## gaseous CuCl(C2Me2), name: (2-butyne)chlorocopper
ωB97M-V//ωB97X-D3(BJ) results
weight of C-centered 2p orbitals in the relaxed anion's excess-electron orbital: 62 %
weight of Cu-centered 4s orbitals in the relaxed anion's excess-electron orbital: 15 %
weight of C-centered 2s orbitals in the relaxed anion's excess-electron orbital: 7 %
weight of H-centered 1s orbitals in the relaxed anion's excess-electron orbital: 7 %
added-electron orbital character not attributable to occupied free-atom shells (geometry-optimized anion): 6 %
r_rms (added-electron orbital, anion at its optimized geometry): 2.0 Å

## gaseous GaH3(CO), name: carbonyltrihydridogallium
ωB97M-V//ωB97X-D3(BJ) results
weight of C-centered 2p orbitals in the relaxed anion's excess-electron orbital: 53 %
weight of O-centered 2p orbitals in the relaxed anion's excess-electron orbital: 24 %
weight of H-centered 1s orbitals in the relaxed anion's excess-electron orbital: 7 %
added-electron orbital character not attributable to occupied free-atom shells (geometry-optimized anion): 9 %
r_rms (added-electron orbital, anion at its optimized geometry): 1.8 Å

## gaseous EtCp, name: ethylcyclopentadienyl radical
ωB97M-V//ωB97X-D3(BJ) results
weight of C-centered 2p orbitals in the relaxed anion's excess-electron orbital: 97 %
r_rms (added-electron orbital, anion at its optimized geometry): 1.9 Å

## gaseous IrF(CO)3, name: tricarbonylfluoroiridium
ωB97M-V//ωB97X-D3(BJ) results
weight of C-centered 2p orbitals in the relaxed anion's excess-electron orbital: 62 %
weight of O-centered 2p orbitals in the relaxed anion's excess-electron orbital: 23 %
weight of Ir-centered 5d orbitals in the relaxed anion's excess-electron orbital: 4 %
added-electron orbital character not attributable to occupied free-atom shells (geometry-optimized anion): 8 %
r_rms (added-electron orbital, anion at its optimized geometry): 2.4 Å

## gaseous PhNO2, name: nitrobenzene
ωB97M-V//ωB97X-D3(BJ) results
weight of C-centered 2p orbitals in the relaxed anion's excess-electron orbital: 39 %
weight of O-centered 2p orbitals in the relaxed anion's excess-electron orbital: 38 %
weight of N-centered 2p orbitals in the relaxed anion's excess-electron orbital: 20 %
r_rms (added-electron orbital, anion at its optimized geometry): 2.2 Å

## gaseous CMe2, name: dimethylcarbon
ωB97M-V//ωB97X-D3(BJ) results
weight of C-centered 2p orbitals in the relaxed anion's excess-electron orbital: 78 %
weight of H-centered 1s orbitals in the relaxed anion's excess-electron orbital: 19 %
r_rms (added-electron orbital, anion at its optimized geometry): 1.7 Å

## gaseous C6F12O, name: perfluoro(2-methyl-3-pentanone)
ωB97M-V//ωB97X-D3(BJ) results
weight of C-centered 2p orbitals in the relaxed anion's excess-electron orbital: 49 %
weight of O-centered 2p orbitals in the relaxed anion's excess-electron orbital: 35 %
weight of F-centered 2p orbitals in the relaxed anion's excess-electron orbital: 7 %
added-electron orbital character not attributable to occupied free-atom shells (geometry-optimized anion): 5 %
r_rms (added-electron orbital, anion at its optimized geometry): 1.6 Å

## gaseous (CF3)2C=CH2, name: hexafluoroisobutene
ωB97M-V//ωB97X-D3(BJ) results
weight of C-centered 2p orbitals in the relaxed anion's excess-electron orbital: 89 %
weight of F-centered 2p orbitals in the relaxed anion's excess-electron orbital: 6 %
added-electron orbital character not attributable to occupied free-atom shells (geometry-optimized anion): 4 %
r_rms (added-electron orbital, anion at its optimized geometry): 1.8 Å